Calculated properties

At the r2SCAN+rVV10 level, Rb3AgAu3 (Imm2, No. 44) shows a computed band gap of 0.00 eV. According to r2SCAN+rVV10, MgBe4Se5 (Cmc21) has a G of 42 GPa and an elastic modulus (E) of 105 GPa.